Simulation summary

1. TaZrTiS6 in P3m1: LDA computed band gap Eg 0.0 eV
2. SnAl2ZnSb4 in I-42m: GGA-PBEsol (remark: doubtful) CBM effective mass 0.12 m0
3. Pb4AsI5 in C2/m: rev-vdW-DF2 computed band gap Eg 0.8 eV
4. IrRuSrO6 in P312: r²SCAN (remark: doubtful) Voigt–Reuss–Hill shear modulus 40.09 GPa, VRH Young's modulus 106.4 GPa, elastic stiffness coefficient c11 225.1 GPa, elastic stiffness coefficient c12 135.7 GPa, elastic stiffness coefficient c13 60.92 GPa, elastic stiffness coefficient c33 95.08 GPa